Calculated properties

Q: What does HISS give for a nearest-neighbor Sn_Ga–V_Ga pair in GaAs (total magnetic moment 2 μB for q = 0 and 1 μB for q = -1) (remark: the carrier changes its orbital on the way; from an extrapolated curve; such barriers missed their lab check, and real ones can be far lower)?
A: The classical e⁻ capture barrier (CCD curve crossing, q_initial = 0) is 0.67 eV.

Task: estimate the DD-r²SCAN result for H_i in cuprite (Cu2O) (spin state with total moment 0 μB for defect charge +1 and 1 μB for defect charge 0, metastable form of the defect at charge 0) (remark: one vibration describes it poorly; from an extrapolated curve; such barriers missed their lab check, and real ones can be far lower).
Answer: classical e⁻ capture barrier (CCD curve crossing, q_initial = +1) 0.07 eV, Eb (Marcus), electron capture, q = +1 0.02 eV and Marcus activation energy for hole capture by the defect in charge state 0 0.10 eV

Task: estimate the DFT (r2SCAN) result for Mg on Si's site next to Si on N's site in β-Si3N4 (P63/m) (on the N site with 3 Si neighbours at a mean 1.74 Å, net spin 1 μB at charge -2 and 0 μB at charge -3) (remark: the pair isn't bound at some charges; such barriers missed their lab check, and real ones can be far lower).
Answer: classical e⁻ capture barrier (CCD curve crossing, q_initial = -2) 0.01 eV, Eb (Marcus), electron capture, q = -2 0.01 eV and Marcus activation energy for hole capture by the defect in charge state -3 1.53 eV

Q: What does DD-r²SCAN give for N on O's site in anatase TiO2 (I41/amd) (net spin 1 μB at charge +6 and 0 μB at charge +5, in a metastable form at charge +5) (remark: it has rearranged away from the named sites; one charge is never the lowest (negative U); an unsure charge correction; from an extrapolated curve; such barriers missed their lab check, and real ones can be far lower)?
A: The classical e⁻ capture barrier (CCD curve crossing, q_initial = +6) is 0.01 eV.

Q: What does HISS give for Ta_In in InP (total magnetic moment 0 μB for q = +2 and 1 μB for q = +1) (remark: from an extrapolated curve; such barriers missed their lab check, and real ones can be far lower)?
A: The classical e⁻ capture barrier (CCD curve crossing, q_initial = +2) is 1.38 eV.

Task: estimate the DFT (r2SCAN) result for C on O's site next to interstitial Li in alpha-quartz SiO2 (P3221) (net spin 1 μB at charge 0 and 0 μB at charge -1) (remark: such barriers missed their lab check, and real ones can be far lower).
Answer: classical e⁻ capture barrier (CCD curve crossing, q_initial = 0) 0.73 eV, Eb (Marcus), electron capture, q = 0 0.77 eV and Marcus activation energy for hole capture by the defect in charge state -1 1.16 eV

Task: estimate the hybrid DFT (HSE06) result for W_i in α-Al2O3 (total magnetic moment 0 μB for q = 0 and 1 μB for q = -1) (remark: a lower electronic state was found; one charge is never the lowest (negative U); one vibration describes it poorly; from an extrapolated curve; such barriers missed their lab check, and real ones can be far lower).
Answer: classical e⁻ capture barrier (CCD curve crossing, q_initial = 0) 0.84 eV, Eb (Marcus), electron capture, q = 0 0.40 eV and Marcus activation energy for hole capture by the defect in charge state -1 1.75 eV

Q: What does DD-r²SCAN give for Ag on Zn's site in zinc-blende ZnS (F-43m) (net spin 2 μB at charge +1 and 1 μB at charge 0) (remark: from an extrapolated curve; such barriers missed their lab check, and real ones can be far lower)?
A: The ΔEb for hole capture, q = 0 (classical, from potential energy curves along the configuration coordinate) is 0.00 eV and the Marcus activation energy for hole capture by the defect in charge state 0 is 0.00 eV.